Calculated properties

compound & space group & case & theory & result \\
\hline
ZnInGaO4 & R3m & As on Ga's site, ordered model, neutral & DFT (r2SCAN) & arsenic–oxygen distance for the 2 closest oxygen neighbors 1.93 Å; separation between arsenic and its 3rd closest neighbouring oxygen atom 1.98 Å; As–O distance (4th nearest O atom) 2.13 Å; As–O distance (5th nearest O atom) 2.25 Å \\
sapphire (Al$_{2}$O$_{3}$) & - & As replacing Al (As$_{\mathrm{Al}}$), charge -2, As relaxed off the site & hybrid DFT (HSE06) & interatomic distance from As to each of its 3 nearest O among the neighbours of As and of its original site 1.99 Å; As–O stretching force constant for the 3 nearest O atoms among the neighbors of As and of its initial site 7.2 eV/Å²; arsenic–oxygen separation for the 4th to 6th nearest O atoms in the combined coordination environment of As and its original site 2.78 Å; As–O bond-stretching force constant (4th to 6th closest O atoms among the neighbours of As and of its original site) 1.7 eV/Å² \\